Computed values

La–Ti co-doped polar o-phase Hf0.5Zr0.5O2 (Pca2_1) with La on 12.5% and Ti on 6.25% of cation sites, compensated by vacancies on 3.12% of O sites, zero stress, single Hf13Zr13La4Ti2O62 SQS, single domain, axis 1 ∥ long axis, axis 3 ∥ P (fluorite reference) by r²SCAN+rVV10 → clamped-ion elastic constant C33 414 GPa